Calculated properties

At the r2SCAN+rVV10 level, scandium-doped tetragonal Hf₀.₅Zr₀.₅O₂ (space group P42/nmc) with Sc on 6.25% of its cation sites and compensating vacancies on 1.56% of its O sites (clamped to the polar phase's (111) plane at -2% biaxial strain, in its own lowest orientation, one quasi-random Hf15Zr15Sc2O63 cell) (remark: the tetragonal cell is distorted, and is tetragonal only on average) shows an effective coordination number (ECN) of Sc of 6.2, a mean bond length around Sc of 2.137 angstrom, an effective coordination number (ECN) of Hf of 6.4, a mean bond length around Hf of 2.120 angstrom, an effective coordination number (ECN) of Zr of 6.6 and a mean bond length around Zr of 2.145 angstrom.

According to r2SCAN+rVV10, polar orthorhombic ZrO₂ (space group 29) with cation-site Sc at 6.25% and compensating O vacancies on 1.56% of the O sublattice ((001) film at -3% biaxial strain, one quasi-random Zr30Sc2O63 cell) has an effective coordination number (ECN) of Sc of 6.3, a mean bond length around Sc of 2.112 angstrom, an effective coordination number (ECN) of Zr of 6.7, a mean bond length around Zr of 2.119 angstrom, an effective coordination number (ECN) of O of 3.4 and a mean bond length around O of 2.117 angstrom.

At the r2SCAN+rVV10 level, Sc-substituted m-phase HfO₂ (P21/c) with a Sc cation fraction of 6.25% and a compensating O-vacancy fraction of 1.56% (clamped to the polar phase's (001) plane at -3% biaxial strain, in its own lowest orientation, one quasi-random Hf30Sc2O63 cell) shows an effective coordination number (ECN) of Sc of 6.0, a mean bond length around Sc of 2.092 angstrom, an effective coordination number (ECN) of Hf of 6.6, a mean bond length around Hf of 2.096 angstrom, an effective coordination number (ECN) of O of 3.4 and a mean bond length around O of 2.096 angstrom.